Calculated properties

(100) LaAu2GaSi surface in P4/nmm, #129, d_slab = 6.5 Å | HSE (remark: doubtful: it includes the strain energy of another functional's geometry) | γ_surf 1.20 J/m2
(001) Ta5Nb6Pd surface in Immm, #71, d_slab = 20.6 Å | optPBE-vdW (remark: doubtful: it includes the strain energy of another functional's geometry) | γ_surf 2.56 J/m2
ilmenite-type MgGeO3 in R-3, (10-11) surface, 16.4 Å film | HSE | γ_surf 1.69 J/m2
(001) Ca3N2 surface in C2/m, #12, d_slab = 15.1 Å | HSE (remark: doubtful: it includes the strain energy of another functional's geometry) | γ_surf 1.61 J/m2
(010) Al3PAs2 surface in Cmc2_1, #36, d_slab = 10.3 Å | r²SCAN | γ_surf 0.82 J/m2
(100) Ti3Zr2C2N3 surface in C2/m, #12, d_slab = 17.9 Å | MACE-MPA-0 (machine-learned potential) | γ_surf 3.36 J/m2
(110) Pt2ZnSi2 surface in C2/m, #12, d_slab = 12.4 Å | r²SCAN (remark: doubtful: it includes the strain energy of another functional's geometry) | γ_surf 1.35 J/m2
(101) RuNi8 surface in I4/mmm, #139, d_slab = 12.7 Å | HSEsol (remark: doubtful: it includes the strain energy of another functional's geometry) | γ_surf 2.27 J/m2
(11-20) Au2GeSb surface in R-3m, #166, d_slab = 7.9 Å | r²SCAN+SOC (remark: doubtful: it includes the strain energy of another functional's geometry) | γ_surf 0.64 J/m2
(100) PbCdSnTe3 surface in Imm2, #44, d_slab = 6.6 Å | LDA (remark: doubtful: it includes the strain energy of another functional's geometry) | γ_surf 0.64 J/m2
(010) MgCdTe2 surface in C2/m, #12, d_slab = 10.5 Å | r²SCAN | γ_surf 0.49 J/m2
(0001) Sc4HfAl2 surface in R-3m, #166, d_slab = 14.5 Å | LDA (VWN) (remark: doubtful: it includes the strain energy of another functional's geometry) | γ_surf 1.35 J/m2